An O atom (bonded to 4 Zn; 3.01 Å from the defect) at interstitial H (charge -1; as a hydroxyl; nearest metals In at 2.5 Å, Zn at 2.7 Å, Zn at 2.7 Å, Zn at 2.7 Å and Zn at 2.7 Å) in amorphous In-Ga-Zn oxide (In:Ga:Zn = 1:1:4) was studied in LAK on r²SCAN geometries (remark: such values missed their lab check; a learned potential made the glass; metals trap two of the electrons, and in HSE06 such forms are almost never as stable as charge +1; includes a lasting rearrangement of the glass), where its ¹⁷O QCC (C_Q) equals -2.31 MHz.
MoO(HCl)N* on the Mo/N-terminated β-Mo2N(001) surface was studied in r²SCAN+rVV10//rev-vdW-DF2 (remark: the same calculation in rev-vdW-DF2 missed its lab check; some starts fell apart, so it may be short-lived), where its formation energy referenced to solid Mo and gas-phase HCl, NH3, H2O and H2 equals -0.87 eV.
the gas-phase reaction CdEt2 → CdHEt + C2H4 was studied in transition-state theory on ωB97M(2)//PBE0-D3(BJ) (remark: not checked against measurements), where its log10 k∞ (s⁻¹) at 200 °C equals -10.8, its log10 k∞ (s⁻¹) at 300 °C equals -6.6 and its log10 k∞ (s⁻¹) at 400 °C equals -3.6.
A freestanding 0.77-nm-thick (100)-oriented thin film of Ni1 Si1 (Pnma) (12 atomic layers, both faces Si-terminated and cut 0.87 Å above the next Ni layer, with 5.4 N atoms/nm² adsorbed in an ordered layer on the top face, 300 K, current along [001]) was studied in PBEsol on rescaled r²SCAN geometries (remark: not checked against measurements; partly reconstructed from the ideal cut), where its Sharvin conductance per unit width with EF shifted by -0.2 eV equals 2.38 G₀/nm, its Sharvin conductance per unit width with EF shifted by -0.1 eV equals 2.03 G₀/nm, its Sharvin conductance per unit width with EF shifted by +0.1 eV equals 3.17 G₀/nm and its Sharvin conductance per unit width with EF shifted by +0.2 eV equals 3.76 G₀/nm.
Within DFT-HSE06, W on In's site with added H near the interface of amorphous HfO2 on amorphous In3GaZn2O8 (1.3 Å into the amorphous In3GaZn2O8 from interface 1) (remark: one site in one model; this method missed its lab check) is found to have an isotropic part of the 183W hyperfine tensor at the atom with the largest spin, charge state +1 of -101.3 MHz.
the gas-phase reaction Ni(MeCp)2 + H2 → Ni(MeCp)H + MeCpH was studied in CCSD(T)//PBE0-D3(BJ) (remark: not checked against measurements; a large T1 diagnostic; the program warned about an electronic state), where its reaction enthalpy at 298 K equals 193.9 kJ/mol.
a substitutional nitrogen impurity (N_O) in amorphous In-Ga-Zn-O of composition In:Ga:Zn = 1:2:1 (at an O site originally bonded to Ga at 1.85 Å, Zn at 1.94 Å, In at 2.27 Å) was studied in DFT-HSE06 (remark: a learned potential made the glass; not checked against measurements, and a related check on crystals missed; one site in one model), where its (+/-) level relative to the valence band maximum equals 1.68 eV.
Within CCSD(T)//ωB97X-D3(BJ), the gas-phase dissociative ionization e⁻ + GeH(NMe2) → GeH + NMe2⁺ + 2 e⁻ (remark: not checked against measurements; a ground state's spin is unsure; the ion is taken intact, though it has a lower isomer) is found to have a 0 K thermochemical threshold energy of 12.35 eV.
gaseous RuBr (name: ruthenium monobromide) was studied in ωB97M-V//ωB97X-D3(BJ) (remark: not a one-electron transition, so may not be a spectrum's first strong band), where its ΔE for anion relaxation from the neutral equilibrium structure equals -0.07 eV.
Within PBEsol on HSE06 geometries, a lanthanum atom occupying a hafnium lattice site in baddeleyite-type HfO2 (charge +1, spin 1, about C1 symmetry, nucleus: Hf with 7 O at 2.04 to 2.18 Å, 2.04 Å from the atom with the most spin) (remark: a lower, rearranged state exists) is found to have an integrated spin magnetization in the atom's Voronoi volume of -0.014 electrons.
the reaction Ru(EtCp)(dmpd)* + O* → Ru(CH3C(CH)CHC(CH2)CH3)(EtCp)* + OH* on Ru(0001) precovered with 5.0 O per nm² (1.59 nm² cell, dmpd: 2,4-dimethylpentadienyl) was studied in r²SCAN+rVV10//rev-vdW-DF2 (remark: the same calculation in rev-vdW-DF2 missed its lab check on clean surfaces' barriers), where its activation energy relative to the separately adsorbed reactants equals 1.28 eV.
Carbon in an interstitial position in monoclinic ZrO2 (charge +2) was studied in DFT-r2SCAN (remark: such values missed their lab check), where its initial-state O 1s core-level binding energy shift relative to the pristine crystal for an atom 2.9 Å from the defect center equals 0.26 eV, its initial-state O 1s core-level binding energy shift relative to the pristine crystal for an atom 3.1 Å from the defect center equals 0.44 eV, its initial-state O 1s core-level binding energy shift relative to the pristine crystal for an atom 3.2 Å from the defect center equals 0.58 eV, its initial-state O 1s core-level binding energy shift relative to the pristine crystal for an atom 3.3 Å from the defect center equals 0.45 eV, its initial-state O 1s core-level binding energy shift relative to the pristine crystal for an atom 3.4 Å from the defect center equals 0.64 eV and its initial-state O 1s core-level binding energy shift relative to the pristine crystal for an atom 4.2 Å from the defect center equals 0.65 eV.
Within LAK on r²SCAN geometries, an In atom (bonded to 6 O; 3.26 Å from the defect) at an O vacancy (charge +2; the missing O was bonded to 1 In and 2 Ga; nearest metals Ga at 2.1 Å, In at 2.4 Å, Ga at 2.6 Å, In at 3.3 Å and In at 3.3 Å) in non-crystalline In-Ga oxide of metal composition In:Ga = 2:1 (remark: such values missed their lab check, which had only other elements; a learned potential made the glass) is found to have a ¹¹⁵In NQCC (C_Q) of 220 MHz.
Within r²SCAN with HSE06 band edges, interstitial Mo in B4C (Cm) (remark: a lower state may be missing; a charge may not be stable; such peaks were too low in GaN) is found to have a peak photon energy emitted if electron capture by the +1 charge state is radiative of 2.09 eV.
Within DFT-r2SCAN, ordered Ge-for-Si substitution (1 per 32 Si sites) in Si (Fd-3m) (neutral Si31Ge cell of symmetry I-43m, in tension along [111], other stresses relaxed) is found to have a transverse strain ε_[1-10] under an applied tensile strain of 1% of -0.2 %, a transverse strain ε_[1-10] under an applied tensile strain of 2.5% of -0.4 %, a transverse strain ε_[1-10] under an applied tensile strain of 5% of -0.7 %, a transverse strain ε_[1-10] under an applied tensile strain of 7.5% of -1.0 %, a transverse strain ε_[1-10] under an applied tensile strain of 10% of -1.2 % and a transverse strain ε_[1-10] under an applied tensile strain of 12.5% of -1.4 %.
Within harmonic transition-state theory on RPBE//rev-vdW-DF2, the reaction Ti(CH3CH(CH3)O)2* + H* → Ti(CH3CH(CH3)O)* + CH3CH(CH3)OH* on N/Ti-terminated TiN(100) is found to have a log10 k_fwd (s⁻¹ per site, unit coverages) at 200 °C of -10.2, a log10 k_fwd (s⁻¹ per site, unit coverages) at 300 °C of -6.0, a log10 k_fwd (s⁻¹ per site, unit coverages) at 400 °C of -3.1 and a log10 of the site-normalized backward rate constant in s⁻¹ at unit coverages, 300 °C of 10.7.
Within PBE0-D3(BJ), the gas-phase reaction Al(CH3CH(CH2)CH3)3 → AlH(CH3CH(CH2)CH3)2 + CH3C(CH2)CH3 is found to have an imaginary frequency of the transition state (magnitude) of 594 cm⁻¹, a breaking C-H bond distance at the TS of 1.757 angstrom, a breaking Al-C bond distance at the TS of 2.116 angstrom and an Al-H bond length in the transition state (forming bond) of 1.666 angstrom.
A C atom (in C7H5CoO2; bonded to O and Co, and to O of the surface) of reacted CoCp(CO)2 (inserted into a surface Si-O bond) on dried non-crystalline SiO2 with strained, surface-exposed Si and free OH at an areal density of 1.4 nm⁻² (coverage 0.69 per nm²) was studied in r²SCAN ΔSCF on r²SCAN+rVV10 geometries (remark: not checked against measurements; one small patch, and a learned potential made the glass; the surface is metastable, as it has a lower form; other products may be lower), where its core-level C 1s binding-energy shift (relative to C bonded to O and Co in gaseous CoCp(CO)2) equals 0.77 eV, its initial-state part of the C 1s shift (relative to C bonded to O and Co in gaseous CoCp(CO)2) equals 1.55 eV and its final-state (screening) part of the C 1s shift (relative to C bonded to O and Co in gaseous CoCp(CO)2) equals -0.78 eV.
SiBrCl3 on the Si/Ti-terminated C54 TiSi2(131) surface (a < b < c setting) was studied in optB88-vdW//rev-vdW-DF2 (remark: the same calculation in rev-vdW-DF2 missed its lab check), where its adsorption energy ΔE_ads (exothermic negative) equals -1.03 eV and its formation energy ΔEf with respect to gaseous HCl, SiH4, HBr and H2 equals -4.23 eV.
interstitial H at the coincidence interface of tetragonal MoSi2(110) with β-Si3N4(0001) (one solute atom per 0.53 nm², matched at 3:1 surface cells, rotated by 29.9°, Si3N4 strained by 3.1% and 2.8%) was studied in DFT-r2SCAN (remark: not checked against measurements; an idealized interface, with no sites tried inside the Si3N4; may not be fully relaxed; the fracture surfaces are metastable), where its surface segregation energy of an interstitial solute from bulk MoSi2 onto the MoSi2 fracture surface (< 0 when bound) equals -1.48 eV.
Within r²SCAN+rVV10, the reaction Si-C + CH3OH → Si-OCH3 + H-C of one molecule with one Si-C bond in hydrogenated amorphous silicon carbonitride (a-SiCN:H, 39 at.% H, Si36N22C28H54 cell) (at one 1.92 Å bond picked for a low transition state, with the attacked Si bonded to 2 N and 2 C, and the leaving C to 1 H and 3 Si at angles of 93°, 102° and 146° to the bond) (remark: this method missed its lab check on reaction energies; the glass is a bond-switching model) is found to have a ΔE_rxn (vs. free molecule + empty glass, negative = favourable) of -1.11 eV.
Within ωB97M-V//ωB97X-D3(BJ), the gas-phase dissociation MgH(tBu)⁻ → MgH + tBu⁻ (remark: not checked against measurements) is found to have a ΔE of dissociation at 0 K of 2.37 eV.
non-polar orthorhombic (Pbcn) HfO2 with Zr on 75% of the cation sites, with the dopants filling adjacent cation planes in turn, normal to the polar phase's b axis (stress-free, Zr24Hf8O64 cell) was studied in DFT-r2SCAN (remark: not checked against measurements), where its total energy relative to the ferroelectric orthorhombic phase (Pca21) equals 59.1 meV per formula unit.
Within LC-ωPBE-D3(BJ)/SMD//B3LYP-D4, the aqueous oxidation of the Si-Ge bond of Si(OSiH3)3-GeH3 (a cluster model of SiGe under its native oxide) by H2O2 (3 further explicit waters, etchant at 1 mol/L, multistep oxidation) (remark: this method missed its lab check; in ωB97M-V/SMD it lies below a neighboring minimum, so is no barrier from that side) is found to have a Gibbs energy change at 25 °C on going from the separated reactants to transition state 1 (Si-O formation accompanied by 4 H transfers) of 104.2 kJ/mol.